Experiment gives NaTaO3 (perovskite, Pnma) at ambient pressure a band gap of 4.0 eV (approximate).
Q: What does HSE06@PBE give for cubic NaTaO<sub>3</sub> [Pm-3m, #221] (at 4 GPa)?
A: The calculated minimum direct band gap is 4.930 eV.

As measured, unstrained AlN (wurtzite, P63mc) has a band gap of 6.2 eV (300 K, direct).
Q: What does HSEsol give for w-AlN (at the lattice parameters of GaN)?
A: The calculated minimum direct band gap is 4.807 eV.